DFT results

diffusive transport of fluorine along the Σ3[1-10](111) symmetric tilt GB in tungsten (bcc)
functional: PBEsol
remark: the same calculation in r2SCAN missed its lab check
segregation energy from the energetically most favorable site in bulk tungsten (negative if exothermic): -2.79 eV

gas-phase dissociative electron attachment e⁻ + InMe(NEtMe) → In(NEtMe)⁻ + CH3
functional: r2SCAN-D4//ωB97X-D3(BJ)
remark: not checked against measurements
thermochemical threshold at 0 K: 0.48 eV

CHCCH* → CHC* + CH* on Ni/Si-terminated NiSi(111)
functional: RPBE//rev-vdW-DF2
remark: not checked against measurements
ΔrE for separately adsorbed species: 0.68 eV

gas-phase proton-transfer reaction MoF6 + N2H4 → Mo(NH2NH)F5 + HF
functional: transition-state theory with Eckart tunneling on ωB97M-V//ωB97X-D3(BJ)
remark: this method missed its lab check on rates
log10 of the high-pressure-limit rate constant (cm³ molecule⁻¹ s⁻¹) at 100 °C: -19.0
log10 of the high-pressure-limit rate constant (cm³ molecule⁻¹ s⁻¹) at 200 °C: -18.0
log10 of the high-pressure-limit rate constant (cm³ molecule⁻¹ s⁻¹) at 300 °C: -17.2
log10 of the high-pressure-limit rate constant (cm³ molecule⁻¹ s⁻¹) at 400 °C: -16.7

Si28B6P4O75 model of BPSG with three B and two P for every 14 Si, reaction Si-O + NH3 → Si-NH2 + H-O of one molecule with one Si-O bond, for one representative 1.61 Å Si–O bond, attacked Si coordinated by 4 O, leaving O by 2 Si, Si–O–Si angle 150°
functional: r2SCAN+rVV10
remark: barely checked against measurements; the glass is a bond-switching model; other bonds change too; probably about 0.2 eV too low, to judge by coupled cluster on molecules; includes the molecule's move from another atom, where it may react more easily
activation energy Ea from the lowest-energy pre-reaction state at the bond: 2.22 eV

periclase (MgO), point defect Co_{i}
functional: r2SCAN with HSE06 band edges
remark: a lower state may be missing; less sure for a partly filled d or f shell; an unsure finite-size correction; the host's gap may be too narrow
transition level ε(3+/2+) measured from the VBM: 0.81 eV
transition level ε(3+/2+) measured down from the CBM: 5.73 eV

H-covered GaN(0001) surface with (2×2) periodicity and N adatoms, neutral O atom on N's site, 1.05 nm² surface cell
functional: HSE06-D3(BJ)//r2SCAN+rVV10
remark: r2SCAN+rVV10 missed its lab check; includes a rearrangement of the surface; the polar slab has an unscreened field
segregation energy from the sixth atomic layer to an adatom's place (negative if favourable): -0.72 eV

amorphous ternary oxide containing indium and zinc in a mole ratio of 1 to 2, O atom (neighbours Zn at 1.91 Å (which has 4 O), Zn at 1.93 Å (4 O), In at 2.03 Å (4 O); 2.35 Å from the defect) at interstitial H (charge 0; as H on metal; nearest metals Zn at 1.8 Å, Zn at 1.8 Å, In at 3.0 Å, In at 3.1 Å and Zn at 3.2 Å)
functional: r²SCAN
remark: a learned potential made the glass; the structure isn't a minimum in HSE06; this form is never the stable one in HSE06
spin-up minus spin-down s-electron count in the atomic PAW sphere: 0.006 electrons
atomic p spin population (PAW sphere): 0.097 electrons

adsorbate-free Ru(0001), reaction ZnEt* → Zn* + Et* (further dissociation; following ZnEt2 → ZnEt* + Et*; the grafted Zn is bonded to three Ru of the surface), 1.01 nm² surface cell
functional: rev-vdW-DF2//r2SCAN+rVV10
remark: not checked against measurements
forward reaction barrier, Ea,fwd: 0.45 eV
energy barrier of the reverse step: 0.52 eV

isolated V⁰–Ba⁰ atom pair, lowest electronic state found, relative to the separated-atom limit
functional: scalar-relativistic r2SCAN
remark: not checked against measurements; r2SCAN's free V atom has a configuration that isn't the lowest in CCSD(T)
potential energy of interaction with the atoms 1.6 Å apart: 13.01 eV
potential energy of interaction with the atoms 1.8 Å apart: 4.849 eV
potential energy of interaction with the atoms 2 Å apart: 1.159 eV
potential energy of interaction with the atoms 2.2 Å apart: -0.380 eV
potential energy of interaction with the atoms 2.4 Å apart: -1.019 eV

free-standing (112) slab of tetragonal (P42/nmc) Hf0.5Zr0.5O2 with 8 cation layers, indexed on a 3.6 × 3.6 × 5.2 Å cell, Hf and Zr in alternate planes, in-plane lattice relaxed, with areas as cut, bare
functional: PBEsol on r2SCAN+rVV10 geometries
remark: not checked against measurements; the film left that phase as it relaxed, and what it became depends on the search
surface excess energy per unit area relative to the parent crystal, averaged over both sides: 1.405 J m-2
energy difference E − Em (m: bulk monoclinic P21/c phase): 508.6 meV per cation
size of the vacuum-level shift from one face to the other: 0.00 eV

antipolar Pbca HfO2 co-doped with 6.25% Al and 3.12% Ti on the cation sublattice and charge-compensated by 1.56% vacancies on the O sublattice, 0 GPa, Hf29Al2TiO63 quasirandom supercell, single configuration
functional: r2SCAN+rVV10
volume per cation: 32.33 Å³

β-Si3N4 in P63/m, hexagonal, C_{N}-Al_{Si} complex, charge +1, spin 1/2, on the N site with 3 Si at a mean 1.73 Å, about C1 symmetry, nucleus: Si with 4 N at 1.67 to 1.96 Å, 2.86 Å from the atom with the most spin
functional: HSE06
remark: the isotropic part lacks core polarization
smallest-magnitude principal value of the ²⁹Si hyperfine tensor: -24.9 MHz
²⁹Si principal hyperfine coupling constant (intermediate in magnitude): -25.7 MHz
largest-magnitude principal value of the ²⁹Si hyperfine tensor: -36.4 MHz

H/Ge(111), reaction SiHCl3(g) + H* → SiHCl2* + HCl(g) (exchange with a surface group; the two bonds swap partners) at a surface Ge atom, 1.25 nm² surface cell
functional: transition-state theory on RPBE//r2SCAN+rVV10
remark: not checked against measurements
log10(rate/s⁻¹) per free site from the gas at 1 Torr, 300 °C: -20.1
log10(rate/s⁻¹) per free site from the gas at 1 Torr, 400 °C: -16.8
log10(rate/s⁻¹) per free site from the gas at 1 Torr, 500 °C: -14.3

the aqueous equilibrium [TaO(OH)3(H2O)2] + CH4N2O ⇌ [Ta(CH4N2O)(OH)5] + H2O, ligand, in any protonation state: urea
functional: DLPNO-CCSD(T)/CBS//B3LYP-D4 plus ωB97M-V/SMD solvation with no outer waters
remark: not checked against measurements, and ωB97M-V/SMD's mean absolute error on binding constants is 8.1 log units
log K at 25 °C: -2.2

C in Fd-3m, coherent twin boundary on (111)
functional: PBEsol on r2SCAN geometries
remark: not checked against measurements
fault energy per unit area: 98.2 mJ/m²

first intermediate along the Si–N bond-breaking pathway for Si(NH2)F2-NH2 (SiN_x cluster model) + HF in water, 3 further explicit waters, etchant at 1 mol/L, associative path; at this point: adduct
functional: B3LYP-D4/C-PCM
internuclear distance of the scissile Si–N bond to the leaving group: 1.687 Å
silicon–oxygen distance in the new bond: 1.829 Å
∠(new ligand–central atom–leaving group): 91 deg

CoSi2 in Fm-3m, free-standing 0.6 nm diameter [100] nanowire, 12 atoms per repeat, as Co4Si8
functional: r²SCAN
fraction of bulk bonds broken in the ideal cut (bond cutoff 2.76 Å): 36 %
fraction of undercoordinated atoms in the ideal bulk-cut structure: 92 %

2H-AlN, point defect Li_{i}, charge state +1, free-carrier scattering neglected, directionally averaged
functional: r2SCAN + T-matrix and Boltzmann transport
remark: this method missed its lab check on dopants that give free carriers; the defect's scattering is probably a little low
n_defect for a 10% reduction in κL at 300 K: 2e+19 cm^-3
n_defect for a 50% reduction in κL at 300 K: 3.6e+20 cm^-3

amorphous HfO2 with 6.7 OH per nm², C atom (bonded to 3 H and In; one of 3 alike) of intact adsorbed InMe3, coverage 0.84 per nm²
functional: r2SCAN on r2SCAN+rVV10 geometries
remark: one small patch, and a learned potential made the glass
ground-state Bader charge of C: -0.34 e
net Bader charge of the core-ionized carbon atom, core-hole charge included: -1.21 e
Bader electrons gained by the adsorbate upon core-hole creation (overestimates the charge transfer): 0.09
range of initial-state C 1s core-level shifts among like atoms (max − min): 0.20 eV

the reaction SiH* → H* + Si* on Rh(211) precovered with 20.6 Si per nm², 1.07 nm² cell
functional: harmonic transition-state theory on rev-vdW-DF2
remark: this method missed its lab check on clean surfaces' barriers; the surface itself rearranges; the layer rearranges into a lower form than its reference; the layer has a lower arrangement that the search missed; the barrier may be too high, as the path starts above the reactants' lowest state; counts from the reactant's rearranged layer; the top may be too high, as its layer is in a higher form than the reactant's; a lower path, on which other bonds change too, may exist
200 °C forward rate constant, log10(k/s⁻¹): -0.1
300 °C forward rate constant, log10(k/s⁻¹): 2.2
400 °C forward rate constant, log10(k/s⁻¹): 3.8

RuAl(110) surface (CsCl prototype) with one titanium adatom per simulation cell, slab supercell with a 101 Å² surface area per side
functional: r2SCAN + Boltzmann transport
remark: this method missed its lab check on pure metals
surface diffuseness 1 − p (0 = fully specular): 0.600
direction-averaged (ρ − ρ_bulk)·d per surface of a thick film: 6.54 μΩ cm nm
thickness-normalised excess resistivity Δρ·d for one surface of a thick film, current in the [001] direction: 2.30 μΩ cm nm
thickness-normalised excess resistivity Δρ·d for one surface of a thick film, current in the [1-10] direction: 10.78 μΩ cm nm
cross section for diffuse scattering per defect: 19.0 Å²
ρt (defective) − ρt (clean), scaled to an areal defect density of 1 nm⁻²: 2.07 μΩ cm nm

surface-bound AlBrI on aluminum-terminated Al3Ta(110)
functional: rev-vdW-DF2
remark: this method missed its lab check
reaction energy to form it from solid aluminum and gaseous HBr, HI and H2: -3.36 eV

the gas-phase dissociative electron attachment e⁻ + AlMe2(CH2Ph) → AlMe2⁻ + CH2Ph
functional: PBE0-D3(BJ)//ωB97X-D3(BJ)
remark: not checked against measurements
thermochemical threshold at 0 K: 2.11 eV